| Compound | Symmetry | Case | Functional | Remark | Net magnetic moment [μB/atom] |
|---|---|---|---|---|---|
| cubic Zn6MnO8 | Fm-3m | - | DFT (r2SCAN) | - | 0.20 |
| trigonal Ti4FeAl2O | P-3m1 | - | DFT (PBEsol) | - | 0.01 |
| tetragonal BeMn3Te4 | P-4m2 | - | B1WC | - | 0.00 |
| trirutile Ta2VO6 | - | +2% biaxial (100) strain at constant perpendicular cell length | DFT (PBEsol) | not the ground state | 0.33 |
| rhombohedral Hf2Mo2TiO10 | R3m | - | DFT (r2SCAN) | - | 0.27 |
| tetragonal Rb2VF4 | I4/mmm | ↑↑↓ | HLE17 | - | 0.14 |
| MnZn3Te4 | R3m | spins 120° spiral | LDA+U | - | 0.00 |
| MnPt2Sn | Fm-3m | - | DFT (PBEsol) | - | 1.01 |